1. Pt2Rh2CuAl3 (Pmmm), 1 + 1 superlattice: optB88-vdW near-Fermi-level density of states (DOS, window half-width ≈ 0.4 eV) 0.277 states/eV per atom
2. Ta2VFe (P4/mmm): TASK (remark: doubtful) near-Fermi-level density of states (DOS, window half-width ≈ 0.4 eV) 0.727 states/eV per atom, spin polarisation of the electronic states near the Fermi level 15.65 %, largest atomic spin magnetic moment 1.830 μB
3. ZrTaV₄ (Pmma), superlattice with 2/2 periodicity: DFT (PBEsol) near-Fermi-level density of states (DOS, window half-width ≈ 0.4 eV) 1.481 states/eV per atom, Voigt–Reuss–Hill shear modulus 22.82 GPa, Young's modulus E in the Hill approximation 65.60 GPa, VRH Poisson's ratio 0.437, longitudinal acoustic velocity (polycrystalline average) 4.874 km s⁻¹, aggregate shear-wave velocity VS 1.626 km s⁻¹
4. Ba₂Cd (I4/mmm): DFT (PBEsol) near-Fermi-level density of states (DOS, window half-width ≈ 0.4 eV) 1.013 states/eV per atom
5. La₂Pd₄Sb₂AsP (P2₁/m), superlattice with 2/2 periodicity: r2SCAN meta-GGA near-Fermi-level density of states (DOS, window half-width ≈ 0.4 eV) 0.367 states/eV per atom
6. ordered NiZr₀.₅Ti₀.₅ (Pm), superlattice with 3/3 periodicity: optB88-vdW near-Fermi-level density of states (DOS, window half-width ≈ 0.4 eV) 0.834 states/eV per atom
7. CsTmO₂ (R3̄m): HSE06 hybrid DFT near-Fermi-level density of states (DOS, window half-width ≈ 0.4 eV) 0.591 states/eV per atom, spin polarisation of the electronic states near the Fermi level -100 %, largest atomic spin magnetic moment 1.943 μB
8. VZnAlGa (I4̄m2), superlattice with 3/3 periodicity: vdW-DF near-Fermi-level density of states (DOS, window half-width ≈ 0.4 eV) 0.582 states/eV per atom
9. YSiGe (P6/mmm), superlattice with 2/2 periodicity: mBEEF near-Fermi-level density of states (DOS, window half-width ≈ 0.4 eV) 0.481 states/eV per atom
10. CoPdNi₆Ge₄ (P4mm), superlattice with 2/2 periodicity: EV93 near-Fermi-level density of states (DOS, window half-width ≈ 0.4 eV) 0.502 states/eV per atom
11. BaLiAgGa (P2₁/m), superlattice with 2/2 periodicity: mBEEF near-Fermi-level density of states (DOS, window half-width ≈ 0.4 eV) 0.560 states/eV per atom
12. Zr₂CuAsP (P3m1), superlattice with 2/2 periodicity: HSE06 hybrid DFT (remark: doubtful: the average over energy may be far from the value at the Fermi level itself, and can even change the other way) near-Fermi-level density of states (DOS, window half-width ≈ 0.4 eV) 0.359 states/eV per atom